DFT results

rhombohedral Ni3C; r2SCAN; root-mean-square displacement of Ni along one axis at 298 K 0.075 Å; root-mean-square displacement of C along one axis at 298 K 0.072 Å
InIrO4 (P21/c); r2SCAN; root-mean-square displacement of In along one axis at 298 K 0.068 Å; root-mean-square displacement of Ir along one axis at 298 K 0.049 Å; root-mean-square displacement of O along one axis at 298 K 0.074 Å
2H-WTe2 (P63/mmc); r2SCAN+rVV10; root-mean-square displacement of W along one axis at 298 K 0.076 Å; root-mean-square displacement of Te along one axis at 298 K 0.080 Å
Y2CuGe4O12 (P-1); r2SCAN; root-mean-square displacement of Y along one axis at 298 K 0.080 Å; root-mean-square displacement of Cu along one axis at 298 K 0.093 Å; root-mean-square displacement of Ge along one axis at 298 K 0.080 Å; root-mean-square displacement of O along one axis at 298 K 0.105 Å
tetragonal Ti2Ni2Sn (#136); r2SCAN; root-mean-square displacement of Ti along one axis at 298 K 0.073 Å; root-mean-square displacement of Ni along one axis at 298 K 0.072 Å; root-mean-square displacement of Sn along one axis at 298 K 0.069 Å
CdCl2-type NiI2 (#166); r2SCAN+U+rVV10; root-mean-square displacement of Ni along one axis at 298 K 0.120 Å; root-mean-square displacement of I along one axis at 298 K 0.120 Å
trigonal AlSiSe3 (#162); r2SCAN+rVV10; root-mean-square displacement of Al along one axis at 298 K 0.109 Å; root-mean-square displacement of Si along one axis at 298 K 0.097 Å; root-mean-square displacement of Se along one axis at 298 K 0.100 Å
cubic IrAs3 (#204); r2SCAN; root-mean-square displacement of Ir along one axis at 298 K 0.051 Å; root-mean-square displacement of As along one axis at 298 K 0.061 Å
tetragonal BiCrGeO6 (#102); r2SCAN+U; root-mean-square displacement of Bi along one axis at 298 K 0.053 Å; root-mean-square displacement of Cr along one axis at 298 K 0.054 Å; root-mean-square displacement of Ge along one axis at 298 K 0.055 Å; root-mean-square displacement of O along one axis at 298 K 0.073 Å
orthorhombic RbBi(SCN)4 (#18); r2SCAN; root-mean-square displacement of Rb along one axis at 298 K 0.198 Å; root-mean-square displacement of Bi along one axis at 298 K 0.138 Å; root-mean-square displacement of C along one axis at 298 K 0.153 Å; root-mean-square displacement of N along one axis at 298 K 0.168 Å; root-mean-square displacement of S along one axis at 298 K 0.175 Å
tetragonal Sr11Ir4O24 (#88); r2SCAN; root-mean-square displacement of Sr along one axis at 298 K 0.095 Å; root-mean-square displacement of Ir along one axis at 298 K 0.065 Å; root-mean-square displacement of O along one axis at 298 K 0.100 Å
tetragonal Ba3Hf2O5S2 (#139); r2SCAN; root-mean-square displacement of Ba along one axis at 298 K 0.084 Å; root-mean-square displacement of Hf along one axis at 298 K 0.060 Å; root-mean-square displacement of O along one axis at 298 K 0.089 Å; root-mean-square displacement of S along one axis at 298 K 0.080 Å
Tl2TiCl6 (Fm-3m); r2SCAN+rVV10; root-mean-square displacement of Tl along one axis at 298 K 0.210 Å; root-mean-square displacement of Ti along one axis at 298 K 0.133 Å; root-mean-square displacement of Cl along one axis at 298 K 0.169 Å
tetragonal ScTaSi2O8 (#119); r2SCAN; root-mean-square displacement of Sc along one axis at 298 K 0.057 Å; root-mean-square displacement of Ta along one axis at 298 K 0.047 Å; root-mean-square displacement of Si along one axis at 298 K 0.053 Å; root-mean-square displacement of O along one axis at 298 K 0.072 Å
monoclinic CsHSO4 (#14); r2SCAN; root-mean-square displacement of Cs along one axis at 298 K 0.163 Å; root-mean-square displacement of H along one axis at 298 K 0.198 Å; root-mean-square displacement of S along one axis at 298 K 0.145 Å; root-mean-square displacement of O along one axis at 298 K 0.192 Å
monoclinic Mg2NiNb2O8 (#15); r2SCAN+U; root-mean-square displacement of Mg along one axis at 298 K 0.076 Å; root-mean-square displacement of Ni along one axis at 298 K 0.070 Å; root-mean-square displacement of Nb along one axis at 298 K 0.061 Å; root-mean-square displacement of O along one axis at 298 K 0.076 Å